First-principles data

1. LiNbO3-type TiFeO3: DFT-LDA N(E) within ~0.2 eV of EF 0.433 states/eV per atom, spin polarisation of the electronic states near the Fermi level -99.43 %, largest single-site spin moment (m_max) 3.339 Bohr magnetons; vs expt.: TiFeO3 (ilmenite, R-3): ordered moment = 4 μB (for Fe)
2. Ti2TaVS8 in Cmm2, +1.5% biaxial strain in the (100) plane, other dimensions held: DFT (PBE) N(E) within ~0.4 eV of EF 0.444 states/eV per atom, spin polarisation of the electronic states near the Fermi level 46.80 %, largest single-site spin moment (m_max) 1.533 Bohr magnetons
3. ordered PbS0.25Se0.75 in P4/mmm, [001] axis strained uniaxially by -3%: DFT (PBEsol) average lateral strain 0.167 %
4. ordered In0.5Al0.5Sb in R3m, external pressure of 1 GPa: MACE-MPA-0 (machine-learned potential) (remark: without LO-TO splitting) maximum zone-center phonon frequency (no LO-TO splitting) 298 cm^-1
5. zinc-blende aluminum monophosphide, in the unit cell of GaP: GW (G₀W₀@PBE) calculated energy band gap 2.4 eV; vs expt.: unstrained AlP (F-43m): band gap = 2.5 eV (0 K)
6. Pb2ScNbO6 in Pmm2: DFT (PBE) (remark: doubtful: it includes the strain energy of another functional's geometry) E_f -2.3 eV per atom
7. Ca3FeN3 in P63/m: DFT-LDA magnetic moment 0.0 μ_B/atom
8. HfSi5Ge6 in Cm: vdW-DF-cx mean atomic volume 21 Å3/atom